Simulation summary

## MgHf2N3 (space group P-3m1), spin-orbit: if heavy
the bands' velocities (r²SCAN, with PBEsol's spin-orbit correction) results
r²SCAN intraband plasma frequency with spin-orbit coupling correction, if any: 4.65 eV

## Lu4SiAsSe2 (space group I-4m2), spin-orbit: if heavy
the bands' velocities (r²SCAN, with PBEsol's spin-orbit correction) results
r²SCAN intraband plasma frequency with spin-orbit coupling correction, if any: 3.82 eV